Formula & Space group & Case & Method & Remark & Axial ¹⁸³W hyperfine coupling b (A∥ = a + 2b) [MHz] \\
\hline
monoclinic HfO2 & P21/c & W on Hf's site next to Zr on Hf's site, charge +1, spin 1/2, about C1 symmetry, nucleus: W with 7 O at 1.91 to 2.21 Å, part of the defect and with the most spin & r²SCAN on HSE06 geometries & transition-metal guests' couplings missed their lab check; the orbital term is left out, and may be large; the isotropic part lacks core polarization; in a test radical the isotropic part was over 25% off the all-electron value & 33.9 \\